Relaxed structures from a DFT study of a free-standing 1.03 nm diameter [10-10] nanowire of Pd2Al3 (P-3m1); 38 atoms per repeat

They can include metastable forms, forms that only their symmetry keeps from distorting, and reference structures, such as a clean host or a free molecule. Many lattices were held, and may come from another functional.

A wire (22 Al and 16 Pd atoms), relaxed in PBEsol:
38
Lattice="7.3065 0 0 0 21.5 0 0 -10.75 18.6196" pbc="T F F"
Al 4.644 2.536 5.268
Al 1.288 4.353 5.274
Al 4.941 6.397 5.273
Al 0.991 8.214 5.268
Pd 6.167 4.337 6.105
Pd 2.513 6.413 6.105
Pd 2.41 2.344 6.292
Pd 6.063 8.406 6.292
Al 0.016 2.17 7.054
Al 3.661 4.351 7.094
Al 0.008 6.399 7.094
Al 3.67 8.58 7.054
Pd 4.91 2.26 7.787
Pd 1.257 8.49 7.787
Pd 1.212 4.377 7.871
Pd 4.865 6.373 7.871
Al 6.097 4.275 8.73
Al 2.443 6.475 8.73
Al 2.473 2.191 8.783
Al 6.127 8.559 8.783
Al 4.828 2.295 10.266
Al 1.222 4.304 10.324
Al 4.875 6.446 10.324
Al 1.175 8.455 10.266
Pd 6.09 4.422 11.188
Pd 2.437 6.328 11.189
Pd 2.448 2.325 11.265
Pd 6.101 8.425 11.265
Al 0.049 2.199 11.883
Al 3.702 8.551 11.883
Al 3.597 4.248 12.354
Al 7.25 6.502 12.354
Pd 5.032 2.263 12.708
Pd 1.379 8.487 12.708
Pd 1.119 4.366 12.884
Pd 4.772 6.384 12.884
Al 6.06 4.346 13.755
Al 2.406 6.404 13.755

A wire (22 Al and 16 Pd atoms), relaxed in r2SCAN:
38
Lattice="7.3065 0 0 0 21.5 0 0 -10.75 18.6196" pbc="T F F"
Al 4.643 2.525 5.253
Al 1.291 4.354 5.281
Al 4.945 6.396 5.28
Al 0.99 8.225 5.253
Pd 6.163 4.321 6.091
Pd 2.509 6.429 6.091
Pd 2.415 2.334 6.276
Pd 6.068 8.417 6.276
Al 0.035 2.174 7.059
Al 3.661 4.352 7.054
Al 0.008 6.398 7.054
Al 3.688 8.576 7.059
Pd 4.919 2.252 7.785
Pd 1.266 8.498 7.785
Pd 1.218 4.388 7.88
Pd 4.871 6.362 7.88
Al 6.098 4.264 8.73
Al 2.444 6.486 8.73
Al 2.48 2.193 8.777
Al 6.133 8.557 8.777
Al 4.841 2.273 10.276
Al 1.217 4.289 10.333
Al 4.87 6.461 10.333
Al 1.188 8.477 10.276
Pd 6.073 4.426 11.186
Pd 2.42 6.324 11.186
Pd 2.445 2.31 11.26
Pd 6.098 8.44 11.26
Al 0.038 2.194 11.867
Al 3.692 8.556 11.867
Al 3.586 4.23 12.4
Al 7.24 6.519 12.4
Pd 5.046 2.244 12.726
Pd 1.392 8.506 12.725
Pd 1.105 4.361 12.898
Pd 4.758 6.388 12.897
Al 6.049 4.354 13.755
Al 2.396 6.396 13.755
